PBEsol run on Ti4Ga3Hg intermetallic in I4/mmm finished: elastic modulus C33 = 190.0 GPa, elastic modulus C44 = 107.0 GPa, Poisson's ratio (Hill) = 0.276, longitudinal sound speed in the polycrystalline material = 5.283 km s⁻¹, polycrystalline transverse sound velocity = 2.937 km s⁻¹, Θ_D (elastic) = 387.9 K